Calculated properties

- Ba$_6$O$_5$Se (No. 12): r²SCAN theoretical energy band gap 2.49 eV
- Sc$_2$CuZn (No. 63): r²SCAN theoretical energy band gap 0.00 eV